Computed values

| crystal | case | functional | remark | total energy (enthalpy) minus that of the AbC AcB stacking [meV per unit cell] | interlayer distance between facing atomic planes [Å] |
|---|---|---|---|---|---|
| midpoint configuration between AbC AcB and AbC BaC in antiparallel-stacked bilayer HfSe₂ | under 2 GPa of vertical compressive stress, atomic planes lettered upward, capitals mark anions | DFT-LDA | not checked against measurements | 24.03 | 2.859 |